orthorhombic NbNi2 (space group No. 63), (001) facet, d_slab = 11.0 Å | PBEsol | density of states within about 0.2 eV of the Fermi level 0.653 states/eV per atom
rhombohedral BiP3Rh4S4 (space group No. 146) | HSE06 | computed band gap 1.68 eV
triclinic AlC4Ta2Zr (space group No. 1) | MACE-MPA-0 (machine-learned potential) | bulk modulus 282 GPa
trigonal Mo5N8V3 (space group No. 164), oxygen atom occupying a nitrogen lattice site (O(N)) (next to 3 Mo and 3 V), substitution level 1/16 | SG4 | density of states within about 0.4 eV of the Fermi level 0.482 states/eV per atom
cubic HfSeTe (space group No. 216), (110) facet, d_slab = 11.0 Å | PBEsol | work function 5.10 eV
monoclinic ordered VW0.5Mo0.5Si4 (space group No. 10), tin atom occupying a silicon lattice site (Sn(Si)) (next to 1 Mo, 5 Si, 2 V and 2 W), substitution level 1/16 | PBEsol | density of states within about 0.4 eV of the Fermi level 0.337 states/eV per atom
chalcopyrite cadmium tin diphosphide, manganese atom occupying a cadmium lattice site (Mn(Cd)), substitution level 1/8 | AM05 | net spin moment of the cell 5 μB | largest spin moment on one atom 4.357 μB
orthorhombic ordered Rb0.5Li0.5AgBr2 (space group No. 23), zinc atom occupying a silver lattice site (Zn(Ag)), substitution level 1/8 | r²SCAN | computed widest gap near the Fermi level 1.224 eV | computed gap between filled and empty levels 0.358 eV
hexagonal PtRu (space group No. 187), (11-20) facet, d_slab = 6.9 Å | WC | density of states within about 0.2 eV of the Fermi level 1.557 states/eV per atom
rhombohedral NaRhSe2 (space group No. 166), (11-20) facet, d_slab = 9.4 Å | PBEsol | work function 4.27 eV
U2Co3Si (space group P63/mmc), (10-10) surface, 13.1 Å film | LDA | computed band gap 0.00 eV
tetragonal AlCoNiRu (space group No. 119) | HISS | density of states within about 0.4 eV of the Fermi level 0.253 states/eV per atom | spin polarisation near the Fermi level -14.11 % | largest spin moment on one atom 2.284 μB